Ru7Al (Fm-3m) by DFT-PBEsol (remark: doubtful) => D(E) averaged from about 0.2 eV below to about 0.2 eV above EF 1.138 states/eV per atom
Cu5Zn4Tl (P4/mmm) by BEEF-vdW => D(E) averaged from about 0.2 eV below to about 0.2 eV above EF 0.243 states/eV per atom
CoCu3Pt4 (P4/mmm), in the CoCu3Al4 lattice by DFT-r2SCAN => D(E) averaged from about 0.2 eV below to about 0.2 eV above EF 0.612 states/eV per atom, near-EF spin polarization -38.13 %, maximum local spin moment 2.219 Bohr magnetons
americium dioxide (I4_1/amd) by r2SCAN-L (remark: doubtful) => D(E) averaged from about 0.2 eV below to about 0.2 eV above EF 0.694 states/eV per atom, near-EF spin polarization 100 %
Ca2Pt2Hg (Immm) by vdW-DF3-opt2 => D(E) averaged from about 0.2 eV below to about 0.2 eV above EF 0.423 states/eV per atom
Ti5In (Cmmm), uniaxially strained by +0.75% along [010] by AM05 => D(E) averaged from about 0.2 eV below to about 0.2 eV above EF 1.379 states/eV per atom
Cr8Ir (I4/mmm), uniaxially strained by +3% along [001] by MVS => D(E) averaged from about 0.2 eV below to about 0.2 eV above EF 1.016 states/eV per atom
MoPt2 (P6/mmm) by DFT-r2SCAN => D(E) averaged from about 0.2 eV below to about 0.2 eV above EF 0.702 states/eV per atom, avg. Fermi velocity vF 5.466 10⁵ m/s